C19H38O7 (space group P1) by r²SCAN+rVV10 → m*_DOS (electrons) 2.1 m_0, Nc at 300 K 7.7e+19 cm⁻³, energy separation between the two lowest conduction bands 0.76 eV, hole effective mass 8.8 m_0, hole DOS effective mass 6.6 m_0, effective density of states at the valence band edge at 300 K 4.2e+20 cm⁻³
CuSc5S8 (space group F-43m) by r2SCAN → m*_DOS (electrons) 1.4 m_0, Nc at 300 K 4.1e+19 cm⁻³, energy separation between the two lowest conduction bands 0.00 eV, hole effective mass 2.4 m_0, hole DOS effective mass 6.5 m_0, effective density of states at the valence band edge at 300 K 4.1e+20 cm⁻³
C₁₄H₂₁NO₂S (space group P1, No. 1) by r²SCAN+rVV10 → m*_DOS (electrons) 4.7 m_0, Nc at 300 K 2.6e+20 cm⁻³, energy separation between the two lowest conduction bands 0.05 eV, hole effective mass 23 m_0, hole DOS effective mass 13 m_0, effective density of states at the valence band edge at 300 K 1.1e+21 cm⁻³
Li₅Mn₃Cr₂O₁₀ (space group P-1, No. 2) by r²SCAN+U → m*_DOS (electrons) 7.6 m_0, Nc at 300 K 5.2e+20 cm⁻³, energy distance to the next-lowest conduction band with the same spin orientation 0.33 eV, hole effective mass 11 m_0, hole DOS effective mass 16 m_0, effective density of states at the valence band edge at 300 K 1.5e+21 cm⁻³
(H₃O)HSO₄ (space group P2₁/c, No. 14) by r²SCAN+rVV10 → m*_DOS (electrons) 0.54 m_0, Nc at 300 K 9.9e+18 cm⁻³, energy separation between the two lowest conduction bands 2.18 eV, hole effective mass 16 m_0, hole DOS effective mass 16 m_0, effective density of states at the valence band edge at 300 K 1.6e+21 cm⁻³
Th₂N₃H (space group P3m1, No. 156) by r2SCAN → m*_DOS (electrons) 0.70 m_0, Nc at 300 K 1.5e+19 cm⁻³, energy separation between the two lowest conduction bands 1.31 eV, hole effective mass 1.0 m_0, hole DOS effective mass 2.1 m_0, effective density of states at the valence band edge at 300 K 7.8e+19 cm⁻³
Sr2Pb2CuFeO6 (space group Pnc2) by r²SCAN+U → m*_DOS (electrons) 3.1 m_0, Nc at 300 K 1.4e+20 cm⁻³, energy distance to the next-lowest conduction band with the same spin orientation 0.00 eV, hole effective mass 0.70 m_0, hole DOS effective mass 1.5 m_0, effective density of states at the valence band edge at 300 K 4.4e+19 cm⁻³
Li₃TiF₈ (space group Cmcm, No. 63) by r2SCAN → m*_DOS (electrons) 6.3 m_0, Nc at 300 K 4e+20 cm⁻³, energy distance to the next-lowest conduction band with the same spin orientation 0.14 eV, spin splitting between the conduction band edges 3.22 eV, hole effective mass 7.0 m_0, hole DOS effective mass 6.0 m_0
Rb₂BiPuSe₄ (space group P2/m, No. 10) by r²SCAN+rVV10 → m*_DOS (electrons) 8.2 m_0, Nc at 300 K 5.9e+20 cm⁻³, energy distance to the next-lowest conduction band with the same spin orientation 0.14 eV, hole effective mass 1.8 m_0, hole DOS effective mass 5.1 m_0, effective density of states at the valence band edge at 300 K 2.9e+20 cm⁻³
CoCr₂O₄ spinel by r²SCAN+U → m*_DOS (electrons) 2.1 m_0, Nc at 300 K 7.5e+19 cm⁻³, energy distance to the next-lowest conduction band with the same spin orientation 0.00 eV, spin splitting between the conduction band edges 0.32 eV, hole effective mass 7.7 m_0, hole DOS effective mass 24 m_0
Rb₃LiPa₃S₈ (space group R-3m, No. 166) by r²SCAN+rVV10 → m*_DOS (electrons) 15 m_0, Nc at 300 K 1.5e+21 cm⁻³, energy distance to the next-lowest conduction band with the same spin orientation 0.00 eV, spin splitting between the conduction band edges 0.22 eV, hole effective mass 11 m_0, hole DOS effective mass 8.8 m_0
NaLi₂IrCl₆ (space group R3, No. 146) by r2SCAN → m*_DOS (electrons) 12 m_0, Nc at 300 K 1e+21 cm⁻³, energy separation between the two lowest conduction bands 0.03 eV, hole effective mass 3.2 m_0, hole DOS effective mass 11 m_0, effective density of states at the valence band edge at 300 K 9.3e+20 cm⁻³
HgPSeS₂ (space group P-1, No. 2) by r²SCAN+rVV10 → m*_DOS (electrons) 0.56 m_0, Nc at 300 K 1e+19 cm⁻³, energy separation between the two lowest conduction bands 0.95 eV, hole effective mass 0.98 m_0, hole DOS effective mass 1.1 m_0, effective density of states at the valence band edge at 300 K 3e+19 cm⁻³
C₁₀H₈Cl₂N₂S₂Si (space group P-1, No. 2) by r²SCAN+rVV10 → m*_DOS (electrons) 5.9 m_0, Nc at 300 K 3.6e+20 cm⁻³, energy separation between the two lowest conduction bands 0.10 eV, hole effective mass 3.3 m_0, hole DOS effective mass 6.0 m_0, effective density of states at the valence band edge at 300 K 3.7e+20 cm⁻³
C₁₄H₂₈N₂O₁₂Zn (space group P-1, No. 2) by r²SCAN+rVV10 → m*_DOS (electrons) 9.7 m_0, Nc at 300 K 7.6e+20 cm⁻³, energy separation between the two lowest conduction bands 1.15 eV, hole effective mass 5.7 m_0, hole DOS effective mass 8.6 m_0, effective density of states at the valence band edge at 300 K 6.3e+20 cm⁻³
beta-Li₅AlO₄ by r2SCAN → m*_DOS (electrons) 0.59 m_0, Nc at 300 K 1.1e+19 cm⁻³, energy separation between the two lowest conduction bands 0.91 eV, hole effective mass 5.2 m_0, hole DOS effective mass 11 m_0, effective density of states at the valence band edge at 300 K 9.5e+20 cm⁻³
o-DyMnO₃ by r²SCAN+U → m*_DOS (electrons) 2.1 m_0, Nc at 300 K 7.6e+19 cm⁻³, energy distance to the next-lowest conduction band with the same spin orientation 0.43 eV, spin splitting between the conduction band edges 1.90 eV, hole effective mass 2.6 m_0, hole DOS effective mass 2.7 m_0
NaCuMnTe2 (space group P3m1) by r²SCAN+rVV10 → m*_DOS (electrons) 3.2 m_0, Nc at 300 K 1.4e+20 cm⁻³, energy distance to the next-lowest conduction band with the same spin orientation 0.00 eV, hole effective mass 0.59 m_0, hole DOS effective mass 1.0 m_0, effective density of states at the valence band edge at 300 K 2.5e+19 cm⁻³
NaCuTe (space group P4/nmm, No. 129) by r2SCAN → m*_DOS (electrons) 0.15 m_0, Nc at 300 K 1.4e+18 cm⁻³, energy separation between the two lowest conduction bands 0.40 eV, hole effective mass 0.53 m_0, hole DOS effective mass 1.6 m_0, effective density of states at the valence band edge at 300 K 5.2e+19 cm⁻³
CrSbSe (space group P213) by r2SCAN → m*_DOS (electrons) 2.5 m_0, Nc at 300 K 1e+20 cm⁻³, energy distance to the next-lowest conduction band with the same spin orientation 0.00 eV, spin splitting between the conduction band edges 0.57 eV, hole effective mass 0.67 m_0, hole DOS effective mass 2.3 m_0
NaTl3Fe2Cl8 (space group C2) by r²SCAN+U+rVV10 → m*_DOS (electrons) 19 m_0, Nc at 300 K 2.1e+21 cm⁻³, energy distance to the next-lowest conduction band with the same spin orientation 0.00 eV, hole DOS effective mass 17 m_0, effective density of states at the valence band edge at 300 K 1.8e+21 cm⁻³, ΔE to next VB (same spin) 0.00 eV
Cs₂SrCu₂H₆ (space group R-3m, No. 166) by r2SCAN → m*_DOS (electrons) 2.1 m_0, Nc at 300 K 7.7e+19 cm⁻³, energy separation between the two lowest conduction bands 0.93 eV, hole effective mass 6.5 m_0, hole DOS effective mass 19 m_0, effective density of states at the valence band edge at 300 K 2e+21 cm⁻³
C6H2Ag2N2O4 (space group P43) by r²SCAN+rVV10 → m*_DOS (electrons) 5.6 m_0, Nc at 300 K 3.3e+20 cm⁻³, energy separation between the two lowest conduction bands 0.00 eV, hole effective mass 4.2 m_0, hole DOS effective mass 3.7 m_0, effective density of states at the valence band edge at 300 K 1.8e+20 cm⁻³
LiPbSeI (space group R3m, No. 160) by r²SCAN+rVV10 → m*_DOS (electrons) 1.0 m_0, Nc at 300 K 2.6e+19 cm⁻³, energy separation between the two lowest conduction bands 1.33 eV, hole effective mass 0.77 m_0, hole DOS effective mass 1.7 m_0, effective density of states at the valence band edge at 300 K 5.7e+19 cm⁻³